tetragonal Ti3Ge(101) on a benitoite-type BaTiSi3O9(11-20) substrate
functional: r2SCAN+rVV10
remark: this method failed a lab check: work of separation
interface separation energy: 1.87 J m⁻²

ordered CdTe0.2S0.8 [I-4m2, tetragonal]
functional: HSE06 + SOC
intrinsic Seebeck coefficient at 600 K with DOS scattering: -1013 uV/K

InHf2(PO4)3 [R-3c], at 300 K
functional: r²SCAN
median mean free path Λ of thermal energy carriers: 1.6 nm
median phonon scattering time for heat-carrying modes: 0.86 ps

RhPt [P4/mmm, tetragonal]
functional: r²SCAN
Rh-site V_zz: -0.23 ×10²¹ V/m²
Pt-site V_zz: 0.90 ×10²¹ V/m²
Pt quadrupolar asymmetry parameter η_Q: 0.00

Ag5F8 [C2/m, monoclinic]
functional: r²SCAN
magnon bandwidth: 309 meV

Na3Bi2CrSe6 [C2/m]
functional: r2SCAN + SOC
μ_orb of Bi (spins ∥ [1 0 0.05]): -0.002 Bohr magnetons
Bi orbital moment for magnetization along the b axis: -0.002 Bohr magnetons

AgInW2O8 [P2/c], F on O's site, site 4g at 0.37 0.4 0.45, in the growth that favours it most
functional: r2SCAN with HSE06 band edges
remark: further charges may be stable
midgap formation energy: 0.78 eV

cubic Ge(100) on a tetragonal MgSiAs2(001) substrate, fit 2
functional: r2SCAN+rVV10
interface separation work (W_sep): 1.25 J m⁻²
interface dipole: 0.57 eV

C14 WFe2
functional: r2SCAN + SOC
W orbital moment for magnetization along the c axis: -0.047 Bohr magnetons

La3CoGa2 [C2/c, monoclinic]
functional: r²SCAN
modulus of elasticity in shear: 21.1 GPa
modulus of elasticity: 56.1 GPa
Poisson's ratio σ: 0.33
bulk modulus: 55.1 GPa
universal elastic anisotropy (A_U): 0.46

CsMnAs [P4/nmm, tetragonal]
functional: r2SCAN + SOC
Mn orbital moment for magnetization along the c axis: 0.017 Bohr magnetons
m_orb(Mn) for M ∥ a: 0.011 Bohr magnetons

WIrB4 [P-6m2, hexagonal]
functional: r²SCAN
Ir-site V_zz: -19.3 ×10²¹ V/m²
Ir quadrupolar asymmetry parameter η_Q: 0.00
Ir quadrupolar coupling constant C_Q (absolute value): 380 MHz
highest Ir NQR frequency: 190 MHz

orthorhombic TlI(001)/monoclinic V2O5(001) heterojunction
functional: r2SCAN+rVV10 with HSE06 band edges
conduction-band edge of TlI above that of V2O5: 2.03 eV

LaVGe3 [P63/mmc, hexagonal]
functional: r2SCAN + SOC
MAE density: 0.055 MJ/m³
magnetocrystalline anisotropy (MCA): 0.034 meV per magnetic atom

Ba4Ga2O7 [P21/c, monoclinic], F_O, site 4e at 0.01 0.66 0.18
functional: r2SCAN with HSE06 band edges
number of unpaired electrons (q = +1): 0.00
number of unpaired electrons (q = 0): 1
number of unpaired electrons (q = -1): 0.00

NaNbS2 [P63/mmc, hexagonal], p-type carriers
functional: r2SCAN + SOC
remark: The undoped crystal's own electrons and holes change the coefficient by 10 μV/K or more up to 10¹⁹ per cm³ at 900 K, and the second set's often at heavier doping and lower temperature too. Those values hang on the gap, and on giving electrons and holes the same relaxation time. r2SCAN usually makes a gap too narrow. HSE06 gives these bands a gap of 1.12 eV
thermoelectric power at 900 K and a carrier density of 1e+18 cm⁻³: 164 uV/K

YRhAu2 [P4/mmm, tetragonal], 197Au Mössbauer spectrum
functional: r²SCAN
electric quadrupole splitting at the gold nucleus: 1.54 mm/s
Au-site V_zz: 12.7 ×10²¹ V/m²
Au quadrupolar asymmetry parameter η_Q: 0.96

Li3NbO4 [P2/c, monoclinic], W_Nb, in the growth that favours it most
functional: r2SCAN with HSE06 band edges
remark: further charges may be stable
defect formation energy at the valence band maximum (q = +1): -3.63 eV

CsHg(NO3)Cl2 [P63/mmc]
functional: r²SCAN
Hg quadrupolar coupling constant C_Q (absolute value): 519 MHz
highest Hg NQR frequency: 260 MHz
N-site V_zz: 0.098 ×10²¹ V/m²
N quadrupolar coupling constant C_Q (absolute value): 0.049 MHz
highest N NQR frequency: 0.037 MHz

Fe6CoGe [R-3m]
functional: r2SCAN + SOC
MAE density: 0.87 MJ/m³
magnetocrystalline anisotropy (MCA): 0.073 meV per magnetic atom
μ₀H_K: 1.0 T
magnetic hardness parameter κ: 0.48
theoretical maximum energy product: 944 kJ/m³

Fe2CoB2 [P4/mbm, tetragonal]
functional: r2SCAN + SOC
MAE density: 0.59 MJ/m³
magnetocrystalline anisotropy (MCA): 0.053 meV per magnetic atom
μ₀H_K: 0.88 T
magnetic hardness parameter κ: 0.51
theoretical maximum energy product: 557 kJ/m³

BaRhIrGe2 [I-4m2], 193Ir Mössbauer spectrum
functional: r²SCAN
electric quadrupole splitting at the iridium nucleus: 1.56 mm/s
Ir-site V_zz: 10.1 ×10²¹ V/m²
Ir quadrupolar asymmetry parameter η_Q: 0.00

Ni2Rh4Sn2B [I4/mmm, tetragonal], V_Sn⁰, Sn-rich
functional: r²SCAN
remark: ends as Ni on Sn's site, 4.8 Å from a vacancy of Ni
total magnetic moment change ΔM: 3.2 Bohr magnetons

La3Mg3IrAu2 [P-62m, hexagonal]
functional: r²SCAN
La quadrupolar asymmetry parameter η_Q: 0.54

ScSe2 [C2/m, monoclinic], As_Se, site 4i at 0.46 0 0.79
functional: HSE
trap level E_t − E_v (0/−1): 0.71 eV
trap depth E_c − E_t (0/−1): 0.19 eV

Rb3InNp3S8 [R-3m, rhombohedral]
functional: HSE
theoretical energy band gap: 0.39 eV

Pb0.067Zn0.933S [F-43m, cubic], randomly mixed alloy
functional: HSE
remark: The cell didn't keep the structure that is given, since its atoms moved up to 1.1 Å from their sites, so its values are those of a distorted form
theoretical energy band gap: 2.14 eV

Bi2S6O21 [P-1, triclinic], p-type carriers
functional: r2SCAN + SOC
remark: The holes are so heavy that they may hop rather than move in bands, which the calculation assumes
peak τ-scaled power factor σS²/τ at room temperature: 0.87 ×10¹⁰ W/(m K² s)

Ca6GaN5 [P63/mcm, hexagonal], p-type carriers
functional: r2SCAN + SOC
remark: The undoped crystal's own electrons and holes change the coefficient by 10 μV/K or more up to 10¹⁹ per cm³ at 900 K, and the second set's often at heavier doping and lower temperature too. Those values, of which some even have their sign reversed, hang on the gap, and on giving electrons and holes the same relaxation time. r2SCAN usually makes a gap too narrow
peak τ-scaled power factor σS²/τ at room temperature: 8.4 ×10¹⁰ W/(m K² s)
peak τ-scaled power factor σS²/τ at 600 K: 12 ×10¹⁰ W/(m K² s)
peak τ-scaled power factor σS²/τ at 900 K: 12 ×10¹⁰ W/(m K² s)

SrPd(SeO3)2 [C2/c, monoclinic]
functional: r²SCAN
root-mean-square displacement of Sr along one axis at 0 K: 0.044 Å
root-mean-square displacement of Pd along one axis at 0 K: 0.037 Å
root-mean-square displacement of Se along one axis at 0 K: 0.041 Å
root-mean-square displacement of O along one axis at 0 K: 0.064 Å

Ga2TiO5 [C2/c, monoclinic], at 300 K
functional: r²SCAN
50% quantile of the κ_L-weighted phonon frequency distribution for a 100 nm grain size: 106 cm^-1
90% quantile of the κ_L-weighted phonon frequency distribution for a 100 nm grain size: 340 cm^-1

Ni3RhPt4 [I4/mmm, tetragonal]
functional: r²SCAN
Pt-site V_zz: -4.29 ×10²¹ V/m²
Pt quadrupolar asymmetry parameter η_Q: 0.51